Calculated properties

The (100) surface of CaY2O2 in I4/mmm (5.8 Å film) was studied in r2SCAN, where its surface formation energy equals 0.83 J/m2.